Calculated properties

HfMnO3 (space group #161) / DFT (r2SCAN) / max. atomic moment 4.09 Bohr magnetons / Js 0.00 T / FM stabilisation energy against the most favourable competing order -42 meV per magnetic atom
VAlNaO4 (space group #36) / r²SCAN+U / max. atomic moment 0.72 Bohr magnetons / Js 0.00 T / FM stabilisation energy against the most favourable competing order -33.8 meV per magnetic atom
V2MnS4 (space group #12) / DFT (r2SCAN) (remark: the magnetic order is undecided) / max. atomic moment 4.19 Bohr magnetons / Js 0.00 T / FM stabilisation energy against the most favourable competing order -55 meV per magnetic atom
FeO2 (space group Pca21) / r²SCAN+U / max. atomic moment 3.47 Bohr magnetons / Js 0.00 T / magnitude of the spin polarisation of the Fermi-level density of states 0.0 % / FM stabilisation energy against the most favourable competing order -9 meV per magnetic atom